HfSi₄C₅ (I4̄, no. 82), on the lattice of GeSi4C5 by GFN1-xTB (tight binding) → calculated smallest direct gap 1.873 eV
Al₃Zr₂C₄ (P6₃/mmc, no. 194), -2% biaxial strain in the (11-20) plane by SevenNet-l3i5 (machine-learned potential) → energy relative to the unstrained cell 11.57 meV/atom, mean in-plane stress, positive in tension -7.830 GPa
Ru₂BiKO₆ (Imm2, no. 44), -4.5% uniaxial strain along [001] by r²SCAN → density of states within about 0.2 eV of the Fermi level 0.266 states/eV per atom, spin polarisation near the Fermi level -98.70 %, largest spin moment on one atom 1.395 μB, energy relative to the unstrained cell 13.37 meV/atom, uniaxial stress, positive in tension -7.728 GPa
CdBeNCl (P3m1, no. 156) by GGA-PBEsol → mean electron effective mass 0.20 m_e
InBN₂ (R3m, no. 160) by rev-vdW-DF2 → mean electron effective mass 0.11 m_e
In₈N₇As (Cm, no. 8) by GGA-PBE → density of states within about 0.4 eV of the Fermi level 0.058 states/eV per atom
CoZnO2 (P3m1), -1.2% biaxial strain in the (0001) plane by rigid-ion Morse (force field) → volume 11.7 Å³/atom
SrKCO₃F (P6̄m2, no. 187), +4.5% uniaxial strain along [0001], other dimensions held by PBE+D3(BJ)-ATM → energy relative to the unstrained cell 8.759 meV/atom, uniaxial stress, positive in tension 3.516 GPa
Pt₄CoFe₃ (C2/m, no. 12), +0.5% uniaxial strain along [001] by GGA-PBE → volume 13.9 Å³/atom
Bi₃SbSe₆, isolated sheet by r2SCAN+rVV10 (remark: doubtful) → electron affinity 4.90 eV
sulvanite NbCu₃Te₄ (P4̄3m, no. 215) by GGA-PBEsol (remark: without LO-TO splitting) → highest zone-center phonon frequency 261 cm-1
TiRuIrAl (P4mm), +1% uniaxial strain along [110] by r²SCAN → volume 14.1 Å³/atom